First-principles data

compound; system; theory; remark; l = 0 component of the spin population in the atom's PAW augmentation sphere [electrons]; p-electron spin moment of the atom within its PAW sphere [electrons]; on-site d spin population (PAW sphere) [electrons]
amorphous InGaZnO4; "In atom (neighbours O at 2.03, 2.13, 2.15, 2.15 and 2.17 Å; nearest metal Ga at 2.93 Å; 2.33 Å from the defect) at an O vacancy (charge +1; the missing O was bonded to 3 In and 1 Ga; nearest metals In at 2.1 Å, In at 2.2 Å, In at 2.3 Å, Ga at 2.3 Å and Ga at 3.3 Å)"; LAK on r²SCAN geometries; "a learned potential made the glass; it may ionize in a larger cell; this form is never the stable one in HSE06"; 0.007; 0.003; 0.003